Calculated properties

Within optB86b-vdW, BiGaSeO<sub>6</sub> [P312, No. 149] is found to have a volume of 12.2 Å³ per atom.
Within PET-OMat-S (machine-learned potential), Cu<sub>2</sub>S<sub>3</sub> [Fdd2, No. 43] is found to have a volume of 18.3 Å³ per atom.
Within PET-MAD-S 1.6 (machine-learned potential), CuGaZn [P4/nmm, No. 129] is found to have a volume of 15.8 Å³ per atom.
Within HSE06, TiRuPdGa [I-4m2] is found to have a volume of 14.2 Å³ per atom.
Al<sub>4</sub>O<sub>4</sub>I<sub>3</sub>Br [Cm, No. 8] was studied in SevenNet-0+D3(BJ) (machine-learned potential), where its volume equals 18.7 Å³ per atom.
HfTaNbC3 [Imm2] (-1% uniaxial strain along [100]) was studied in PBEsol, where its volume equals 11.3 Å³ per atom.
Within HSE06, Ta<sub>3</sub>CuZn<sub>2</sub> [P4/mmm, No. 123] is found to have a volume of 15.6 Å³ per atom.
AgCNTe [Cm, No. 8] was studied in HSE06, where its volume equals 30.2 Å³ per atom.